Computed values

H-saturated Ge(100)-2×1 (two H per dimer, one on each Ge), gain peak (mostly the antisymmetric deformation of CH3 bonded to N) in the infrared difference spectrum (after less before, reacting groups only, field normal to the surface, 20 cm-1 line width) of the step Ge-H* + Hf(NMe2)4 → Ge-Hf(NMe2)3* + HNMe2, A_cell = 1.3 nm²
functional: r2SCAN+rVV10
remark: the product may have lower forms
harmonic frequency: 1506 cm^-1

H-saturated Si(100)-2×1 (two H per dimer, one on each Si), band of the C-H stretch of CH bonded to two C and Ru (5 modes per cell) at the reacting site after the step Si-H* + RuCp2 → Si-Ru(C5H5)* + CpH, A_cell = 1.2 nm²
functional: rev-vdW-DF2
remark: the product may have lower forms
intensity-weighted band center in the harmonic approximation: 3144 cm^-1

β-Si3N4(0001) with 6.0 NH2 and 6.0 NH per nm², band of the bend of NH bonded to two Si (the 3rd highest in wavenumber of 3 such; one mode per cell) at the reacting site after the step N-H* + SiMe3Cl → N-SiMe2Cl* + CH4, 1.5 nm² cell
functional: r2SCAN+rVV10
remark: such values missed their lab check in r2SCAN+rVV10; the product may have lower forms
harmonic frequency: 904 cm^-1
harmonic vibrational frequency upon H-to-D isotopic substitution: 649 cm^-1

TMS-functionalized SiO2(101) (α-cristobalite, 2.4 OTMS and 2.4 OH per nm²), band of the antisymmetric Si-O stretch of O bonded to two Si (the lower in wavenumber of 2 such; 3 modes per cell), A_cell = 1.6 nm²
functional: r2SCAN+rVV10
remark: such values missed their lab check in r2SCAN+rVV10; one of several forms of this termination
intensity-weighted band center in the harmonic approximation: 1071 cm^-1
harmonic vibrational frequency upon H-to-D isotopic substitution: 1077 cm^-1